DFT results

## TaWS2Se2 (P-6m2), Nb substituting for Ta, 1 in 4
PBE+D3(BJ) results
remark: doubtful
N(E) within ~0.4 eV of E_F: 0.371 states/eV per atom

## HfAl3 (Fmmm)
DFT-PBEsol results
remark: doubtful: it relaxed to a cell whose proportions differ from the given one's by over 8%
N(E) within ~0.4 eV of E_F: 0.300 states/eV per atom

## ordered WHf0.5Ti0.5O4 (Pmmm, #47)
DFT-r2SCAN results
N(E) within ~0.4 eV of E_F: 0.441 states/eV per atom

## ordered Hf0.5Ti0.5N (P4/mmm, #123), Sc at the Ti position, 1 in 8
optB88-vdW results
N(E) within ~0.4 eV of E_F: 0.378 states/eV per atom

## Hf4CN3 (Cmmm, #65)
DFT-r2SCAN results
N(E) within ~0.4 eV of E_F: 0.258 states/eV per atom

## ordered TiGe0.5Si1.5 (P2/c, #13)
DFT-r2SCAN results
N(E) within ~0.4 eV of E_F: 0.328 states/eV per atom

## Hf3CN2 (P-3m1), Pb substituting for Hf (site 2 of 3), 16.7% Pb
DFT-PBEsol results
N(E) within ~0.4 eV of E_F: 0.183 states/eV per atom

## KSb2 (Fd-3m, #227), neutral O in an interstitial position, 24-atom cell
DFT (LDA) results
remark: doubtful: the k-mesh, or the interpolation on it, may be too coarse
N(E) within ~0.4 eV of E_F: 0.282 states/eV per atom

## NbSi3C4 (P3m1, #156)
DFT (LDA) results
N(E) within ~0.4 eV of E_F: 0.310 states/eV per atom

## ZrNi2 (Fd-3m, #227), neutral missing Zr atom, 24-atom cell
DFT-PBE results
N(E) within ~0.4 eV of E_F: 0.922 states/eV per atom

## AuInO2 (R-3m, #166), N at the O position, 25% N
DFT (LDA) results
N(E) within ~0.4 eV of E_F: 0.459 states/eV per atom

## Co6NiRuSi16 (Fm-3m, #225)
LDA (VWN) results
N(E) within ~0.4 eV of E_F: 0.334 states/eV per atom

## ordered Ta0.5Nb0.5C (P4/mmm, #123)
DFT-PBE results
N(E) within ~0.4 eV of E_F: 0.330 states/eV per atom

## TaNbN (P3m1, #156), Sb at the Nb position, 1 in 9
DFT-PBEsol results
N(E) within ~0.4 eV of E_F: 0.468 states/eV per atom

## ordered Zr0.2Ti0.8N (R-3m, #166), B at the N position (site 1 of 3), 20% B
DFT (LDA) results
N(E) within ~0.4 eV of E_F: 0.378 states/eV per atom

## TaRe (Cmmm), Nb substituting for Ta, 1 in 16
DFT (LDA) results
N(E) within ~0.4 eV of E_F: 0.539 states/eV per atom